Computed values

L12 AgAu3 in Pm-3m was studied in r2SCAN meta-GGA, where its mass per unit volume equals 16.64 g/cm³, its formation energy with respect to competing phases equals -6 meV/atom, its E_coh per atom equals 3.34 eV atom⁻¹ and its N(EF) equals 0.27 per eV per atom.
In4SnBi4 in #87 was studied in r²SCAN+rVV10, where its ωp (E ∥ a) equals 6.04 eV, its b-axis plasma energy ħω_p equals 6.04 eV, its plasma frequency ωp along c equals 6.35 eV and its free-carrier plasma frequency along the direction where it is highest equals 6.35 eV.
dehydroxylated pyrophyllite (Al2Si4O11) in #2 was studied in HSE06 hybrid DFT, where its theoretical smallest direct gap equals 6.12 eV.
Within HSE06 hybrid DFT, Sn5Te6 in #12 is found to have a magnetization M of 0.00 μB per atom.
Within HSE06 hybrid DFT, ScTe2 in #71 is found to have a theoretical band gap of 0.00 eV.
Ti4Mn3Pt in #47 was studied in r2SCAN meta-GGA, where its mean atomic volume equals 13.8 Å³ per atom.
Ni2In3 in #164 was studied in r²SCAN with the coupling to phonons, where its electronic heat capacity coefficient calculated with r2SCAN, after any correction for spin-orbit interaction equals 4.30 mJ/(mol K²).
Within r2SCAN meta-GGA, the (213) surface of Fe5SiB2 in I4/mcm is found to have a γ_surf of 2.39 J m-2.
Within rev-vdW-DF2, Ca2Ga2SeS4 in P-3m1 is found to have a ΔHf of -1.30 eV atom⁻¹.
RbNaTa2O6 in #123 was studied in HSE06 hybrid DFT, where its theoretical band gap equals 3.60 eV.
Within optB86b-vdW, Ca2CuO2Cl in #166 is found to have a magnetization M of 0.00 μB per atom.
TbCu2Al3 in P6/mmm was studied in r²SCAN, for the best-conducting or the mean polarisation (remark: above a zero of ε1 at 0.85 eV that is too damped to count), where its lowest plasmon energy (best-conducting or mean polarization) equals 15.11 eV.
La3MoO6 in #148 was studied in Boltzmann equation in the hybrid HSE06 (remark: without scattering by spins), where its ratio of κL along the most conductive direction to that along the least conductive at 300 K (Boltzmann transport, HSE06) equals 1.48, its lattice contribution to the thermal conductivity at 300 K, minimized over direction (Boltzmann equation, HSE06 hybrid functional) equals 4.94 W/mK and its average lattice thermal conductivity at 300 K from the Boltzmann transport equation (HSE06) equals 6.52 W/mK.
Within r2SCAN meta-GGA, the (210) facet of caesium difluorophosphate in #62 is found to have a γ_surf of 0.11 J m-2.
Within r2SCAN meta-GGA, the (0001) facet of scandium orthoaluminate in #148 is found to have a γ_surf of 1.71 J m-2.
Within r²SCAN+U, SrMnF6 in #148 is found to have a ΔHf of -3.23 eV atom⁻¹.
Cd4BeS5 in #82 (gap: HSE06, wavelength: 589, thickness: 30) was studied in r²SCAN with independent particles and HSE06's gap, at 589 nm, where its index of refraction at λ = 589 nm (if hν is below the direct bandgap) equals 2.43 and its birefringence Δn at 589 nm for a photon energy below the direct gap equals 0.009.
La2NiOsO6 in #14 was studied in r2SCAN meta-GGA, where its mass per unit volume equals 8.36 g/cm³, its formation energy with respect to competing phases equals 48 meV/atom and its E_coh per atom equals 6.22 eV atom⁻¹.
Within r2SCAN meta-GGA, MgPd4Pt in #65 is found to have a root mean square Fermi velocity of 3.25 10⁵ m/s, an ωp (E ∥ a) of 4.67 eV, a b-axis plasma energy ħω_p of 4.06 eV and a plasma frequency ωp along c of 4.57 eV.
Ca3SbBO3 in #194 was studied in r²SCAN with independent particles and HSE06's gap, at long wavelengths, where its static birefringence Δn (IPA) equals 0.060 and its independent-particle refractive index in the long-wavelength limit equals 2.25.
rocksalt zinc(II) sulfide in #225 was studied in r²SCAN with the gap of HSE06, with independent particles, where its imaginary refractive index k of the film at 633 nm equals 0.00 and its n_film(633 nm) equals 2.97.
Within HSE06+D3, aluminium monoselenide in #160 (temperature: 300) is found to have a lattice thermal cond. κ_latt ∥ c (T = 300 K, HSE06, Boltzmann eq.) of 2.57 W/mK.
Within r²SCAN+rVV10, Ni5SnAs2 in #139 is found to have a ΔHf of -0.14 eV atom⁻¹.
Within r2SCAN meta-GGA, BaRhCd in #62 is found to have a ΔHf of -0.28 eV atom⁻¹.
The (100) facet of face-centered cubic strontium was studied in r2SCAN meta-GGA, where its γ_surf equals 0.37 J m-2.
Within r2SCAN meta-GGA, SrCuBi in #194 is found to have a ΔHf of -0.64 eV atom⁻¹.
Within r²SCAN+rVV10, HgZnSn2As4 in #82 is found to have a Λ50 at 300 K (phonon BTE, r2SCAN) of 136.4 nm and a four-phonon scattering fraction for heat-carrying modes at 300 K from the Boltzmann transport equation with r2SCAN of 23.0 %.
Within r²SCAN, for the best-conducting or the mean polarisation, Sr3Zn2Bi4 in C2/m (remark: above a zero of ε1 at 0.72 eV that is too damped to count) is found to have a lowest plasmon energy (best-conducting or mean polarization) of 11.44 eV.
Within r²SCAN+rVV10, the (111) facet of HoSe2 in #129 is found to have a γ_surf of 0.63 J m-2.
Dy3GaO6 in #36 was studied in r²SCAN0, of the electrons alone, at long wavelengths, where its birefringence equals 0.032 and its refractive index equals 1.886.
CaAcPt4 in F-43m was studied in Eliashberg theory (on r²SCAN's linear response, with PBEsol's spin-orbit correction), where its electronic heat capacity coefficient calculated with r2SCAN, after any correction for spin-orbit interaction equals 16.38 mJ/(mol K²), its r2SCAN superconducting critical temperature from the anisotropic Eliashberg equations with any spin–orbit coupling (SOC) correction applied equals 0.9 K, its electron-phonon coupling constant λ equals 0.50, its superconducting Tc within the isotropic approximation to Eliashberg theory equals 0.8 K, its London magnetic penetration depth of the defect-free crystal (r2SCAN plus any SOC correction) equals 59 nm and its clean-limit coherence length (r2SCAN, with any SOC correction) equals 472 nm.
Within GGA-PBEsol, YHf3N4 in #65 is found to have a mass per unit volume of 11.79 g/cm³, a formation energy with respect to competing phases of 27 meV/atom and a N(EF) of 0.26 per eV per atom.